DFT results

At the r2SCAN level, KCa3Pd8 (R3m) shows a bulk modulus of 97 GPa. According to r²SCAN+U, MnO6Pr2Zr (P21/c) has a bulk modulus of 154 GPa. At the r2SCAN level, AgBaCa (P21/c) shows a bulk modulus of 20 GPa. At the r2SCAN level, sulvanite Cu3NbSe4 (P-43m) shows a bulk modulus of 38 GPa. At the r²SCAN+rVV10 level, La3ZnO (Imma) shows a bulk modulus of 68 GPa. According to r²SCAN+rVV10, GeSiTe3 (P-1) has a bulk modulus of 12 GPa. According to r2SCAN, CeHf3O8 (P1) has a bulk modulus of 211 GPa. According to r2SCAN, CMn4 (Pm-3m) has a bulk modulus of 102 GPa. According to r2SCAN, Sr2Mn3O8 (C2/m) has a bulk modulus of 137 GPa. At the r²SCAN+rVV10 level, AsLa3O (Pm-3m) shows a bulk modulus of 85 GPa. At the r2SCAN level, CdIn3Zr5 (P63/mcm) shows a bulk modulus of 102 GPa. At the r2SCAN level, sodium orthogermanate (Na4GeO4) (P-1) shows a bulk modulus of 60 GPa.